Calculated properties

Task: estimate the PBEsol result for SrO2 (space group Cmcm, No. 63) (-3% uniaxial deformation along [100], cell otherwise fixed).
Answer: static permittivity 6.7

Q: What does PBEsol give for Cd3STeSe (space group Cm, No. 8)?
A: The volume is 28.8 Å³/atom.

Task: estimate the HSE06 result for KRbLaYTe4 (space group P2/m, No. 10) (ε_biax = +1.6% in the (001) plane) (remark: without LO-TO splitting).
Answer: top optical phonon 160 cm-1

Q: What does MS0 give for In3AlP3As (space group Amm2, No. 38)?
A: The energy of formation is -0.36 eV/atom.

Task: estimate the PET-OMat-S (machine-learned potential) result for Hf3VC4 (space group I4/mmm, No. 139).
Answer: bulk modulus 243 GPa

Q: What does HSE06 give for MgCdZnSe3 (space group Cm)?
A: The volume is 26.1 Å³/atom.

Q: What does HSEsol give for NbWRuC3 (space group Cm, No. 8)?
A: The calculated band gap is 0.00 eV.

Q: What does optB88-vdW give for Cs2CaTeS (space group Ima2)?
A: The mean electron mass is 0.32 m_e.

Task: estimate the PBEsol result for NaBaAgSnTe4 (space group I-4, No. 82).
Answer: energy of formation -0.68 eV/atom

Q: What does PBEsol give for Pd6AgAu3Sb2 (space group Cm, No. 8)?
A: The density is 13.38 g/cm³, the mean distance to the nearest neighbour is 2.768 Å, the lattice constant a is 8.361 Å, the lattice constant b is 7.594 Å, the lattice constant c is 6.525 Å and the β of the conventional cell is 108.7 °.

Q: What does PET-OMat-S (machine-learned potential) give for Mg3Au4Sn (space group Im-3m, No. 229)?
A: The bulk modulus is 79 GPa.

Q: What does r2SCAN give for PtAgZn6 (space group P-6m2)?
A: The volume is 14.4 Å³/atom.

Task: estimate the MGGAC result for La3YO6 (space group P3m1, No. 156).
Answer: calculated smallest direct gap 4.610 eV

Task: estimate the PET-OMAD-S (machine-learned potential) result for Pd4Al7In (space group P-43m, No. 215).
Answer: shear modulus (Hill average) 33.97 GPa, Young's modulus (Hill average) 92.72 GPa, highest zone-centre vibration of the computed cell 305.6 cm⁻¹, energy of mixing from PdAl2 and PdIn2 in the Fm-3m structure 19.71 meV/atom, Poisson's ratio (Hill average) 0.365 and longitudinal speed of sound in a polycrystal 5.267 km/s

Task: estimate the HSE06+D3(BJ) result for In2Ga2S3Se (space group R3m, No. 160) (+2% equibiaxial strain in (0001), other strain components zero).
Answer: calculated smallest direct gap 1.371 eV, energy relative to the unstrained cell 7.154 meV/atom and mean in-plane stress, positive in tension 2.303 GPa

In experiments on unstrained CdS (zincblende, F-43m), the band gap is 2.4 eV (300 K, direct).
Q: What does HSE06 give for zinc-blende CdS (space group F-43m, No. 216) (+1% equibiaxial strain in (110), other strain components zero)?
A: The calculated smallest direct gap is 1.823 eV.

Q: What does PET-OMAD-S (machine-learned potential) give for Ta2Co (space group I4/mcm, No. 140) (ε_biax = -1% in the (110) plane)?
A: The energy relative to the unstrained cell is 2.244 meV/atom and the mean in-plane stress, positive in tension is -2.368 GPa.

Q: What does r2SCAN give for AgAlSe2O8 (space group C2/m, No. 12)?
A: The energy of formation is -1.19 eV/atom.

Q: What does HSE06 give for TiNbMoGe (space group P4mm, No. 99)?
A: The lowest optical phonon at the zone centre (negative if imaginary) is 161.8 cm⁻¹.

Q: What does PET-MAD-S 1.6 (machine-learned potential) give for Ba3Mg2Cu2Bi4 (space group P-3m1)?
A: The lowest optical phonon at the zone centre (negative if imaginary) is 33.03 cm⁻¹.

Q: What does HSE06 give for CaAs2 (space group P21/m) (remark: doubtful: differences from other cells or methods may come from unequal k-meshes, smearings or other settings)?
A: The lowest optical phonon at the zone centre (negative if imaginary) is 75.60 cm⁻¹.

Task: estimate the SCAN+rVV10 result for Mg2PbS3 (space group P-3m1).
Answer: energy of formation -1.31 eV/atom

Task: estimate the MS1 result for Nb6NiPt (space group Pm-3, No. 200).
Answer: volume 16.6 Å³/atom

Task: estimate the HISS+SOC result for Re3Si4 (space group I4/mmm, No. 139).
Answer: calculated band gap 0.00 eV